KHClI (Pm, no. 6) by DFT (PBEsol) => elastic-constant Debye temperature TD 108.1 K
TaV2Ru3Co3Pt3 (P-1) by HSEsol => theoretical Eg 0.00 eV